DFT results

PBEsol run on melilite-type Ba₂CoGe₂O₇, neutral H interstitial, 24-atom cell, from the pure elements finished: defect formation energy = 0.78 eV
r2SCAN+SOC run on MgZrN₂ (magnesium zirconium nitride) (I4₁/amd), (101) slab, 4.0 Å film finished: E_vac − E_CBM = 2.24 eV
HSE06 run on hexagonal GeSb4Te7 (P-3m1), Re substituting for Sb (site 1 of 2), 1 in 12 (remark: doubtful) finished: net magnetic moment of the simulation cell (spin only) = 0.000 μ_B, highest spin magnetic moment among all atomic sites = 0.000 μ_B
GAM run on Be₃CuS₄ (beryllium copper sulfide) (P4̄3m) finished: longitudinal sound speed in the polycrystalline material = 6.407 km/s, transverse sound velocity vt of the polycrystalline aggregate = 3.096 km/s, Debye temperature ΘD from the average sound velocity = 412.6 K
r2SCAN+rVV10 run on Co4W2SiGe3 (Amm2) finished: E_form = 0.27 eV/atom
SG4 run on GeS₃Sc₄, (100) slab, about 8 Å thick finished: work function = 3.21 eV
PBEsol run on intermetallic CaScTaIr₂ (I4̄m2), (100) slab, 8.7 Å film finished: near-Fermi-level density of states (DOS, window half-width ≈ 0.2 eV) = 0.864 states/eV per atom
r2SCAN run on intermetallic MnPd₁₀ (C2/m), (001) slab, 11.8 Å film finished: near-Fermi-level density of states (DOS, window half-width ≈ 0.2 eV) = 1.096 states/eV per atom, spin polarization near EF = -39.43 %, highest spin magnetic moment among all atomic sites = 4.223 μ_B
OFR2 run on Hf5Ru6Sn (Immm) finished: E_form = -0.75 eV/atom
PBEsol run on intermetallic MnCuGa (P6̄2m), Cd atom occupying a Ga lattice site, 1 in 9 finished: near-Fermi-level density of states (DOS, window half-width ≈ 0.4 eV) = 0.561 states/eV per atom, spin polarization near EF = -38.50 %, net magnetic moment of the simulation cell (spin only) = 28.12 μ_B, highest spin magnetic moment among all atomic sites = 3.122 μ_B
HSE06 run on intermetallic LaIrPd (Imma) finished: cell volume per atom = 19.2 Å³/atom
r2SCAN run on Sr8MgIn2 (Immm) finished: calculated band gap = 0.00 eV